Calculations on Na3Ho3TeS8 (R-3m) with DFT-HSE06 (remark: 4f levels left out) yield a theoretical band gap of 2.4 eV.